First-principles data

CaMnSi in P4/nmm, +0.75% uniaxial strain along [001] by MACE-MPA-0 (machine-learned potential) (remark: doubtful: it relaxed to a cell whose proportions differ from the given one's by over 8%) → energy relative to the unstrained cell 0.057 meV/atom, uniaxial stress, positive in tension 0.126 GPa
Ca2SnO4 (calcium orthostannate) in No. 55, under +2.4% shear between [100] and [010] by GGA-PBEsol → energy relative to the unstrained cell 1.664 meV/atom, shear stress 1.705 GPa
NbO2 in I41/a, -1.5% biaxial strain in the (001) plane by GGA-PBEsol → energy relative to the unstrained cell 5.928 meV/atom, mean in-plane stress, positive in tension -5.261 GPa
2H-copper aluminum oxide in No. 194, +2.4% biaxial strain parallel to (0001) by r²SCAN → energy relative to the unstrained cell 12.48 meV/atom, mean in-plane stress, positive in tension 8.031 GPa
Mn6SnBi in No. 187, -3% biaxial strain parallel to (11-20), zero out-of-plane strain by PET-OMat-S (machine-learned potential) → energy relative to the unstrained cell 35.69 meV/atom, mean in-plane stress, positive in tension -15.61 GPa
MgCd2S3 in P63mc, -1% biaxial strain in the (10-10) plane by PET-MAD-S 1.6 (machine-learned potential) → energy relative to the unstrained cell 1.165 meV/atom, mean in-plane stress, positive in tension -0.763 GPa
Mg2CdPI2Cl in No. 123, ε_[001] = +2%, uniaxial by PET-OMAD-S (machine-learned potential) → energy relative to the unstrained cell 2.519 meV/atom, uniaxial stress, positive in tension 1.474 GPa
27R-SiC in R3m, +2.4% uniaxial strain along [1-100] by CHGNet 0.3.0 (machine-learned potential) → energy relative to the unstrained cell 3.048 meV/atom, uniaxial stress, positive in tension 4.308 GPa
ordered Mg0.5Zn0.5O in No. 156, +2% biaxial strain parallel to (10-10) by GGA-PBE → energy relative to the unstrained cell 5.170 meV/atom, mean in-plane stress, positive in tension 3.494 GPa
A-type scandium oxide, ε = +3.6% along [11-20], all other strain components zero by GGA-PBEsol → energy relative to the unstrained cell 11.56 meV/atom, uniaxial stress, positive in tension 9.645 GPa
ordered Ge0.5Si0.5O2 in No. 18, +2.4% biaxial strain parallel to (100), zero out-of-plane strain by GGA-PBEsol → energy relative to the unstrained cell 18.53 meV/atom, mean in-plane stress, positive in tension 14.49 GPa
BaSrZr2O6 in No. 123, ε_[001] = +0.8%, uniaxial by r²SCAN → energy relative to the unstrained cell 0.767 meV/atom, uniaxial stress, positive in tension 2.306 GPa
NbMn2Al in Fm-3m, +0.5% biaxial strain in the (001) plane by SevenNet-0 (machine-learned potential) → energy relative to the unstrained cell 0.709 meV/atom, mean in-plane stress, positive in tension 1.700 GPa
TiMo3N4 in No. 187, +2% biaxial strain parallel to (11-20) by PET-MAD-S 1.6 (machine-learned potential) → energy relative to the unstrained cell 13.32 meV/atom, mean in-plane stress, positive in tension 10.61 GPa
cubic SrTiO3 in Pm-3m, +3% uniaxial strain along [001], other dimensions held by rigid-ion Morse (force field) → energy relative to the unstrained cell 7.804 meV/atom, uniaxial stress, positive in tension 6.559 GPa
WMo3S6Se2 in No. 156, +1% biaxial strain parallel to (0001) by GFN1-xTB (tight binding) (remark: doubtful: it relaxed to a cell whose proportions differ from the given one's by over 8%) → energy relative to the unstrained cell 2.050 meV/atom, mean in-plane stress, positive in tension 1.792 GPa
SnSe2O6 in No. 205, ε_[001] = +0.75%, uniaxial by GGA-PBEsol → energy relative to the unstrained cell 0.051 meV/atom, uniaxial stress, positive in tension 0.186 GPa
ordered InTe0.5Se0.5, nanosheet, biaxial strain ε∥ = +0.75% by r²SCAN → energy relative to the unstrained cell 0.867 meV/atom, mean in-plane stress, positive in tension 0.480 N/m
Cs2LiIrC6N6 in No. 225, +3.6% biaxial strain parallel to (001) by MACE-MPA-0 (machine-learned potential) → energy relative to the unstrained cell 8.271 meV/atom, mean in-plane stress, positive in tension 1.489 GPa
K2Hg3Ge2S8 in No. 5, under +2.25% shear between [001] and [010] by PET-MAD-S 1.6 (machine-learned potential) → energy relative to the unstrained cell 0.405 meV/atom, shear stress 0.230 GPa
BiNbSe4, nanosheet, uniaxial strain of +1.5% in the sheet plane, transverse to the shortest primitive vector by SevenNet-l3i5 (machine-learned potential) → energy relative to the unstrained cell 1.155 meV/atom, uniaxial stress, positive in tension 0.553 N/m
NiZnSn2 in No. 164, -3% biaxial strain parallel to (0001) by SevenNet-l3i5 (machine-learned potential) → energy relative to the unstrained cell 12.34 meV/atom, mean in-plane stress, positive in tension -3.362 GPa
ordered Sn0.2Si0.8 in No. 8, +1.2% biaxial strain parallel to (001) by GFN1-xTB (tight binding) → energy relative to the unstrained cell 3.040 meV/atom, mean in-plane stress, positive in tension 1.691 GPa
In2GaSb3 in Pm, +3% uniaxial strain along [001], other dimensions held by PET-OMat-S (machine-learned potential) → energy relative to the unstrained cell 6.869 meV/atom, uniaxial stress, positive in tension 2.106 GPa
In2AlAsSb2 in No. 44, +3.6% biaxial strain parallel to (100) by PET-OMAD-S+D3(BJ) (machine-learned potential) → energy relative to the unstrained cell 21.66 meV/atom, mean in-plane stress, positive in tension 3.170 GPa
TaNbP2 in Imm2, -1.2% biaxial strain in the (010) plane by r²SCAN → energy relative to the unstrained cell 5.208 meV/atom, mean in-plane stress, positive in tension -4.150 GPa
GeSb2Se2Te2, sheet, +3.6% biaxial strain in its plane by GGA-PBEsol → energy relative to the unstrained cell 17.27 meV/atom, mean in-plane stress, positive in tension 3.687 N/m
Ti3Al5 in No. 47, +3% biaxial strain parallel to (010), zero out-of-plane strain by EAM (force field) → energy relative to the unstrained cell 11.27 meV/atom, mean in-plane stress, positive in tension 3.112 GPa
LiNaO in No. 129, -2.4% biaxial strain parallel to (001), zero out-of-plane strain by PBE+D3(BJ) → energy relative to the unstrained cell 6.145 meV/atom, mean in-plane stress, positive in tension -4.408 GPa
BiSBr, sheet, -0.75% biaxial strain in its plane by PET-OMat-S (machine-learned potential) → energy relative to the unstrained cell 0.818 meV/atom, mean in-plane stress, positive in tension -0.460 N/m
layered LiNiO2 in R-3m, +2.4% biaxial strain in the (0001) plane by SevenNet-0 (machine-learned potential) → energy relative to the unstrained cell 7.202 meV/atom, mean in-plane stress, positive in tension 5.521 GPa
NiO in Fm-3m, +0.8% biaxial strain in the (110) plane by rigid-ion Morse (force field) (remark: not the ground state) → energy relative to the unstrained cell 1.396 meV/atom, mean in-plane stress, positive in tension 3.007 GPa